Calculated properties

- low-density a-InGaZnO$_4$ (ρ = 5.53 g/cm³), In atom (bonded to 5 O at 2.04 to 2.19 Å), defect-free, quenched sample 5: LAK on r2SCAN geometries (remark: such values missed their lab check, which had only other elements; a learned potential made the glass) ¹¹⁵In C_Q 179 MHz
- amorphous 3:1:1 indium-gallium-zinc oxide, In atom (with a share of the trapped electrons; neighbours O at 2.10, 2.25, 2.28 and 2.29 Å; nearest metal In at 2.78 Å; 4.9 Å from the defect) at interstitial H (charge -1; as a hydroxyl; nearest metals Zn at 2.5 Å, Ga at 2.5 Å, Zn at 2.5 Å, In at 2.6 Å and In at 2.8 Å): r²SCAN (remark: such values missed their lab check, which had only other elements; a learned potential made the glass; it may ionize in a larger cell; metals trap two of the electrons, and in HSE06 such forms are almost never as stable as charge +1; includes a lasting rearrangement of the glass) ¹¹⁵In C_Q -217 MHz, quadrupolar asymmetry parameter η$_Q$ 0.62
- amorphous 2:2:1 indium-gallium-zinc oxide, In atom (bonded to 6 O; 3.50 Å from the defect) at interstitial H (charge -1; as H on metal; nearest metals Ga at 1.8 Å, In at 1.9 Å, Ga at 2.8 Å, In at 3.1 Å and In at 3.3 Å): LAK on r2SCAN geometries (remark: such values missed their lab check, which had only other elements; a learned potential made the glass; usually not the lowest form at this charge) ¹¹⁵In C_Q -183 MHz
- amorphous 5:1:3 indium-gallium-zinc oxide, In atom (bonded to 5 O and 1 H; to 5 O without the defect; 2.29 Å from the defect) at interstitial H (charge -1; as H on metal; nearest metals In at 2.0 Å, In at 2.1 Å, In at 2.3 Å, Zn at 2.8 Å and Ga at 3.4 Å): HSE06 on r2SCAN geometries (remark: such values missed their lab check, which had only other elements; a learned potential made the glass; usually not the lowest form at this charge) ¹¹⁵In C_Q -168 MHz
- non-crystalline In-Zn oxide of metal composition In:Zn = 1:2, In atom (with a share of the trapped electrons; neighbours O at 2.24, 2.32, 2.48 and 2.54 Å; H at 2.06 Å; nearest metal In at 2.82 Å; 2.06 Å from the defect) at an O vacancy holding one H (charge -1; as H on metal; the missing O was bonded to 1 In and 2 Zn; nearest metals Zn at 1.8 Å, Zn at 2.0 Å, In at 2.2 Å, In at 3.2 Å and Zn at 3.3 Å): r²SCAN (remark: such values missed their lab check, which had only other elements; a learned potential made the glass; it may ionize in a larger cell; metals trap two of the electrons, and in HSE06 such forms are almost never as stable as charge +1) ¹¹⁵In C_Q -263 MHz, quadrupolar asymmetry parameter η$_Q$ 0.79
- non-crystalline In-Zn oxide of metal composition In:Zn = 5:1, In atom (bonded to 5 O at 2.07 to 2.26 Å), defect-free, quenched sample 2: LAK on r2SCAN geometries (remark: such values missed their lab check, which had only other elements; a learned potential made the glass) ¹¹⁵In C_Q -188 MHz
- amorphous 2:1:3 indium-gallium-zinc oxide, In atom (bonded to 6 O; 3.89 Å from the defect) at an O vacancy holding two H (charge 0; as two H on metals; the missing O was bonded to 1 In, 1 Ga and 2 Zn; nearest metals Ga at 1.9 Å, Zn at 2.1 Å, Zn at 2.1 Å, In at 2.4 Å and Zn at 3.3 Å): r²SCAN (remark: such values missed their lab check, which had only other elements; a learned potential made the glass) ¹¹⁵In C_Q -268 MHz, quadrupolar asymmetry parameter η$_Q$ 0.86
- amorphous 2:3:1 indium-gallium-zinc oxide, In atom (bonded to 5 O; 2.76 Å from the defect) at interstitial H (charge -1; as a hydroxyl; nearest metals Ga at 2.5 Å, Ga at 2.7 Å, In at 2.8 Å, In at 3.0 Å and Ga at 3.2 Å): HSE06 on r2SCAN geometries (remark: such values missed their lab check, which had only other elements; a learned potential made the glass; it may ionize in a larger cell; metals trap two of the electrons, and in HSE06 such forms are almost never as stable as charge +1; the sign means little, as η is near 1) ¹¹⁵In C_Q -101 MHz
- amorphous In-Zn oxide (In:Zn = 1:3), In atom (bonded to 6 O; 2.72 Å from the defect) at interstitial H (charge -1; as a hydroxyl; nearest metals Zn at 2.3 Å, Zn at 2.5 Å, Zn at 2.6 Å, In at 2.7 Å and Zn at 3.0 Å): LAK on r2SCAN geometries (remark: such values missed their lab check, which had only other elements; a learned potential made the glass; it may ionize in a larger cell; metals trap two of the electrons, and in HSE06 such forms are almost never as stable as charge +1) ¹¹⁵In C_Q 134 MHz
- amorphous 2:1:2 indium-gallium-zinc oxide, In atom (bonded to 5 O at 2.11 to 2.38 Å), defect-free, quenched sample 4: LAK on r2SCAN geometries (remark: such values missed their lab check, which had only other elements; a learned potential made the glass) ¹¹⁵In C_Q -207 MHz
- amorphous In2O3, In atom (bonded to 6 O at 2.11 to 2.29 Å), defect-free, quenched sample 1: LAK on r2SCAN geometries (remark: such values missed their lab check, which had only other elements; a learned potential made the glass; the sign means little, as η is near 1) ¹¹⁵In C_Q 133 MHz
- amorphous 2:1:1 indium-gallium-zinc oxide, In atom (bonded to 5 O at 2.09 to 2.36 Å), defect-free, quenched sample 3: r2SCAN with semicore states (remark: such values missed their lab check, which had only other elements; a learned potential made the glass) ¹¹⁵In C_Q -162 MHz
- amorphous 4:1:1 indium-gallium-zinc oxide, In atom (bonded to 6 O at 2.06 to 2.43 Å) (the lower in coupling of 2 such), defect-free, quenched sample 3: LAK on r2SCAN geometries (remark: such values missed their lab check, which had only other elements; a learned potential made the glass) ¹¹⁵In C_Q -253 MHz
- non-crystalline In-Zn oxide of metal composition In:Zn = 1:1, In atom (neighbours O at 2.10, 2.16, 2.17, 2.18, 2.28 and 2.32 Å; nearest metal Zn at 3.10 Å; 3.83 Å from the defect) at interstitial H (charge +1; as a hydroxyl; nearest metals In at 2.5 Å, In at 2.6 Å, In at 2.9 Å, In at 3.2 Å and Zn at 3.2 Å): LAK on r2SCAN geometries (remark: such values missed their lab check, which had only other elements; a learned potential made the glass; includes a lasting rearrangement of the glass) ¹¹⁵In C_Q 56 MHz, quadrupolar asymmetry parameter η$_Q$ 0.37
- amorphous 5:1:6 indium-gallium-zinc oxide, In atom (bonded to 5 O at 2.08 to 2.29 Å) (the lower in coupling of 2 such), defect-free, quenched sample 1: HSE06 on r2SCAN geometries (remark: such values missed their lab check, which had only other elements; a learned potential made the glass) ¹¹⁵In C_Q -193 MHz
- amorphous 10:1:1 indium-gallium-zinc oxide, In atom (bonded to 6 O at 2.12 to 2.41 Å), defect-free, quenched sample 3: r2SCAN with semicore states (remark: such values missed their lab check, which had only other elements; a learned potential made the glass) ¹¹⁵In C_Q -246 MHz
- amorphous In-Zn oxide (In:Zn = 2:1), In atom (bonded to 6 O; 2.19 Å from the defect) at an O vacancy (charge +2; the missing O was bonded to 3 In; nearest metals In at 2.2 Å, In at 2.4 Å, In at 2.6 Å, In at 3.2 Å and Zn at 3.3 Å): LAK on r2SCAN geometries (remark: such values missed their lab check, which had only other elements; a learned potential made the glass) ¹¹⁵In C_Q -150 MHz
- amorphous 1:1:2 indium-gallium-zinc oxide, In atom (bonded to 5 O at 2.08 to 2.35 Å), defect-free, quenched sample 4: r²SCAN (remark: such values missed their lab check, which had only other elements; a learned potential made the glass) ¹¹⁵In C_Q -245 MHz, quadrupolar asymmetry parameter η$_Q$ 0.54
- amorphous In-Ga oxide (In:Ga = 3:1), In atom (bonded to 5 O; to 6 O without the defect; 2.97 Å from the defect) at an O vacancy holding one H (charge +1; as H on metal; the missing O was bonded to 4 In; nearest metals In at 2.1 Å, In at 2.2 Å, In at 2.3 Å, In at 3.0 Å and Ga at 3.3 Å): LAK on r2SCAN geometries (remark: such values missed their lab check, which had only other elements; a learned potential made the glass; the sign means little, as η is near 1) ¹¹⁵In C_Q 274 MHz
- amorphous 1:1:4 indium-gallium-zinc oxide, In atom (bonded to 6 O at 2.15 to 2.32 Å), defect-free, quenched sample 1: r²SCAN (remark: such values missed their lab check, which had only other elements; a learned potential made the glass) ¹¹⁵In C_Q 141 MHz, quadrupolar asymmetry parameter η$_Q$ 0.44
- amorphous In-Ga oxide (In:Ga = 2:1), In atom (bonded to 6 O at 2.12 to 2.45 Å), defect-free, quenched sample 1: r²SCAN (remark: such values missed their lab check, which had only other elements; a learned potential made the glass) ¹¹⁵In C_Q 253 MHz, quadrupolar asymmetry parameter η$_Q$ 0.29
- amorphous 3:1:2 indium-gallium-zinc oxide, In atom (bonded to 5 O at 2.02 to 2.31 Å), defect-free, quenched sample 3: r²SCAN (remark: such values missed their lab check, which had only other elements; a learned potential made the glass) ¹¹⁵In C_Q -130 MHz, quadrupolar asymmetry parameter η$_Q$ 0.76